Calculated properties

When Cr1 Ga1 Ni1 O4 (Imma, orthorhombic) is calculated with r²SCAN+U and HSE06, the wavenumber of the most intense infrared band is 488 1/cm, the maximum IR mode intensity is 934 km/mol, the summed IR intensity ΣI_IR is 4354 km/mol and the highest polar longitudinal optical phonon frequency is 751 1/cm.
When inverse spinel MgIn$_2$O$_4$ (Imma, orthorhombic) is calculated with r²SCAN, the wavenumber of the most intense infrared band is 375 1/cm, the maximum IR mode intensity is 1124 km/mol, the summed IR intensity ΣI_IR is 4407 km/mol and the highest polar longitudinal optical phonon frequency is 656 1/cm.
When CaZn(AsO4)(OH) (P212121) is calculated with r²SCAN, the wavenumber of the most intense infrared band is 3418 1/cm, the maximum IR mode intensity is 1392 km/mol, the summed IR intensity ΣI_IR is 6026 km/mol and the highest polar longitudinal optical phonon frequency is 3451 1/cm.
When Ag2Nb4O11 (R3c) is calculated with r²SCAN, the wavenumber of the most intense infrared band is 156 1/cm, the maximum IR mode intensity is 3237 km/mol, the summed IR intensity ΣI_IR is 30934 km/mol and the highest polar longitudinal optical phonon frequency is 868 1/cm.
We ran r²SCAN on Bi1 Ca4 O1 P1 (I4mm, tetragonal) and found that its wavenumber of the most intense infrared band is 378 1/cm, its maximum IR mode intensity is 1271 km/mol, its summed IR intensity ΣI_IR is 4495 km/mol and its highest polar longitudinal optical phonon frequency is 418 1/cm.
We ran r²SCAN on melilite-type Ba$_2$ZnGe$_2$O$_7$ and found that its wavenumber of the most intense infrared band is 307 1/cm, its maximum IR mode intensity is 1449 km/mol, its summed IR intensity ΣI_IR is 6190 km/mol and its highest polar longitudinal optical phonon frequency is 847 1/cm.
When B1 H1 O9 P2 Rb1 V1 (P2$_1$/c, monoclinic) is calculated with r²SCAN+U and HSE06, the wavenumber of the most intense infrared band is 1012 1/cm, the maximum IR mode intensity is 1599 km/mol, the summed IR intensity ΣI_IR is 12281 km/mol and the highest polar longitudinal optical phonon frequency is 3773 1/cm.
When Ba5 O1 Se4 (I4, tetragonal) is calculated with r²SCAN+rVV10 and r²SCAN, the wavenumber of the most intense infrared band is 42 1/cm, the maximum IR mode intensity is 695 km/mol, the summed IR intensity ΣI_IR is 2968 km/mol and the highest polar longitudinal optical phonon frequency is 301 1/cm.